At the r²SCAN+D3(BJ) level, Pt3ZrTeSe7 [P3m1] (at 1.5 GPa) shows a change in volume of -4.346 %.